Calculated properties

Within r2SCAN+rVV10, the rhombohedral GeTe (11-20)/half-Heusler NbFeSb (110) interface, coincidence cell 2 is found to have an interface separation energy of 1.88 J m⁻², a minimum interfacial distance of 2.39 Å and a dipole-induced potential shift at the interface of 0.619 eV.
Within r2SCAN+rVV10, the face-centered cubic Pb (111)/hexagonal close-packed Os (0001) interface is found to have an interface separation energy of 2.54 J m⁻², a minimum interfacial distance of 2.76 Å and a contact potential difference of -1.72 eV.
Within r2SCAN+rVV10, the tetragonal CuAl2 (110)/cubic ScPt3 (111) interface is found to have an interface separation energy of 3.97 J m⁻², a minimum interfacial distance of 2.48 Å and a contact potential difference of -0.412 eV.
Within r2SCAN+rVV10, the face-centered cubic Pt (111)/cubic YZn (111) interface, coincidence cell 3 is found to have an interface separation energy of 5.23 J m⁻², a minimum interfacial distance of 2.62 Å and a contact potential difference of 3.15 eV.
Within r2SCAN+rVV10, the face-centered cubic Al (111)/palmierite-type Sr3V2O8 (0001) interface (remark: this method failed a lab check: work of separation) is found to have an interface separation energy of 0.655 J m⁻².
P4/nmm TaMoN(001) on Fm-3m SrS(100) was studied in r2SCAN+rVV10 (remark: this method failed a lab check: work of separation), where its interface separation energy equals 0.777 J m⁻².
Within r2SCAN+rVV10, Fm-3m PtIn2(110) on F-43m ZnS(110) (remark: this method failed a lab check: work of separation) is found to have an interface separation energy of 0.716 J m⁻².
the pyrochlore Lu2Sn2O7 (110)/rhombohedral GeTe (11-20) interface, coincidence cell 2 was studied in r2SCAN+rVV10, where its interface separation energy equals 0.601 J m⁻², its minimum interfacial distance equals 1.81 Å and its dipole-induced potential shift at the interface equals -0.429 eV.
the hexagonal Pt2B (0001)/orthorhombic Ru4Si3 (001) interface was studied in r2SCAN+rVV10, where its interface separation energy equals 4.01 J m⁻², its minimum interfacial distance equals 2.42 Å and its contact potential difference equals 0.761 eV.
Within r2SCAN+rVV10, the orthorhombic CaTi2O4 (001)/tetragonal SnO2 (100) interface (remark: this method failed a lab check: work of separation) is found to have an interface separation energy of 2.43 J m⁻².
Fm-3m SrO(100) on P63/mmc Li3As(0001) was studied in r2SCAN+rVV10, where its interface separation energy equals 1.15 J m⁻², its minimum interfacial distance equals 1.82 Å and its dipole-induced potential shift at the interface equals -0.930 eV.
Within r2SCAN+rVV10, the vacancy-ordered double perovskite Cs2ZrCl6 (100)/rhombohedral MgCN2 (11-20) interface is found to have an interface separation energy of 0.229 J m⁻², a minimum interfacial distance of 2.81 Å and a dipole-induced potential shift at the interface of -0.987 eV.
the cubic ScSe (100)/cubic Rb2Se (110) interface was studied in r2SCAN+rVV10 (remark: this method failed a lab check: work of separation), where its interface separation energy equals 0.472 J m⁻².
Within r2SCAN+rVV10, Pt(111) on VN(001) (rock salt structure) is found to have a work of interfacial separation per unit area of 2.41 J m⁻², a work of adhesion (capped at twice the metal surface energy) of 2.41 J m⁻², a θc of 81.5 ° and a metal–substrate distance of 2.04 Å.
Within r2SCAN+rVV10, the hexagonal Ti (0001)/CaF2-type NiSi2 (111) interface is found to have an interface separation energy of 3.91 J m⁻², a minimum interfacial distance of 2.46 Å and a contact potential difference of 0.126 eV.
the tetragonal MgF2 (100)/tetragonal InGaP2 (001) [zincblende (100)] interface was studied in r2SCAN+rVV10, where its interface separation energy equals 0.213 J m⁻², its minimum interfacial distance equals 2.26 Å and its dipole-induced potential shift at the interface equals -0.258 eV.
Fm-3m Pb(111) on R-3m Bi2Te3(0001) was studied in r2SCAN+rVV10 (remark: this method failed a lab check: work of separation), where its interface separation energy equals 0.409 J m⁻².
Pm-3m TaIr3(110) on R-3m Bi2Te3(0001) was studied in r2SCAN+rVV10 (remark: this method failed a lab check: work of separation), where its interface separation energy equals 2.82 J m⁻².
Within r2SCAN+rVV10, the orthorhombic Ba2ZnSb2 (010)/trigonal Hf2N2S (01-11) interface, coincidence cell 2 is found to have an interface separation energy of 0.574 J m⁻², a minimum interfacial distance of 2.90 Å and a dipole-induced potential shift at the interface of -1.04 eV.
Within r2SCAN+rVV10, Pd (111) in contact with WO3 (001) (remark: this method failed a lab check: a work of adhesion's change between two substrates) is found to have a work of interfacial separation per unit area of 0.740 J m⁻², a work of adhesion (capped at twice the metal surface energy) of 0.745 J m⁻² and a θc of 127 °.
P6/mmm Li3N(10-10) on P-3m1 CaZn2P2(0001) was studied in r2SCAN+rVV10, where its interface separation energy equals 1.27 J m⁻², its minimum interfacial distance equals 2.00 Å and its dipole-induced potential shift at the interface equals -1.41 eV.
the trigonal CaMg2Bi2 (0001)/cubic GaAs (100) interface, coincidence cell 4 was studied in r2SCAN+rVV10, where its interface separation energy equals 1.03 J m⁻², its minimum interfacial distance equals 2.54 Å and its dipole-induced potential shift at the interface equals -1.10 eV.
Within r2SCAN+rVV10, P21/c XeF4(10-2) on I-42d CuInS2(110) is found to have an interface separation energy of 2.41 J m⁻², a minimum interfacial distance of 1.88 Å and a dipole-induced potential shift at the interface of 1.93 eV.
the rutile-type RuO2 (110)/cubic Laves phase NdMg2 (100) interface was studied in r2SCAN+rVV10, where its interface separation energy equals 6.37 J m⁻², its minimum interfacial distance equals 1.93 Å and its contact potential difference equals 1.96 eV.
the hexagonal Pd2Ge (10-11)/hexagonal TiSe (10-10) interface was studied in r2SCAN+rVV10, where its interface separation energy equals 1.65 J m⁻², its minimum interfacial distance equals 2.47 Å and its contact potential difference equals 0.652 eV.
R-3m NaN3(01-12) on P63/mmc MoSe2(0001) was studied in r2SCAN+rVV10, where its interface separation energy equals 0.242 J m⁻², its minimum interfacial distance equals 3.20 Å and its dipole-induced potential shift at the interface equals -0.0348 eV.
the bcc Cr (100)/tetragonal Ag2BaGeS4 (001) interface was studied in r2SCAN+rVV10 (remark: this method failed a lab check: work of separation), where its interface separation energy equals 1.98 J m⁻².
the tetragonal InGaP2 (100) [zincblende (110)]/cubic ZnGa2O4 (110) interface, coincidence cell 2 was studied in r2SCAN+rVV10, where its interface separation energy equals 1.28 J m⁻², its minimum interfacial distance equals 1.96 Å and its dipole-induced potential shift at the interface equals -0.204 eV.
Within r2SCAN+rVV10, P63/mmc Ti3AlC2(0001) on R-3m Bi2Se3(0001) (remark: this method failed a lab check: work of separation) is found to have an interface separation energy of 3.15 J m⁻².
Within r2SCAN+rVV10, the bct In (001)/cubic LaTe (100) interface is found to have an interface separation energy of 1.28 J m⁻², a minimum interfacial distance of 3.45 Å and a contact potential difference of 1.19 eV.
TiN (001) in contact with HfC (110) was studied in r2SCAN+rVV10, where its work of interfacial separation per unit area equals 2.93 J m⁻², its work of adhesion (capped at twice the metal surface energy) equals 2.93 J m⁻², its θc equals 50.0 ° and its metal–substrate distance equals 2.05 Å.
Within r2SCAN+rVV10, the cubic MgAu (100)/monoclinic La2SiO5 (010) interface (remark: this method failed a lab check: work of separation) is found to have an interface separation energy of 0.855 J m⁻².